Simulation summary

Rb2CdSnTe4 [I-42m] | AK13 | hole eff. mass (directional harmonic avg.): 1.094 m_0
NaMg2AlSeS3 [Cm], +1% biaxial strain in the (010) plane | HSE06 (remark: doubtful) | hole eff. mass (directional harmonic avg.): 1.751 m_0
Ba2LaTaO6 [C2/m], uniaxial strain ε = -1% along [100] | r2SCAN (remark: doubtful) | hole eff. mass (directional harmonic avg.): 1.575 m_0
MgCd2HgS4 [I-42m], +1.6% uniaxial strain along [100] | r2SCAN | hole eff. mass (directional harmonic avg.): 0.475 m_0 | optical transition energy (median): 6.083 eV | energy relative to the unstrained structure: 0.521 meV per atom | σ_uniaxial (tensile > 0): 0.457 GPa
SiH2Br2 [C2/c] | r²SCAN+D3(BJ)-ATM | hole eff. mass (directional harmonic avg.): 2.874 m_0
W3Se2Te4 [P3m1], uniaxial strain ε = +0.8% along [1-100] | rev-vdW-DF2 | hole eff. mass (directional harmonic avg.): 0.660 m_0 | energy relative to the unstrained structure: 0.659 meV per atom | σ_uniaxial (tensile > 0): 1.109 GPa
HgSnS [P3m1] | r2SCAN (remark: doubtful: the gap is so narrow that the bands may be inverted) | hole eff. mass (directional harmonic avg.): 0.454 m_0
CsCrS2O8 [P-3] | r2SCAN (remark: doubtful) | hole eff. mass (directional harmonic avg.): 6.974 m_0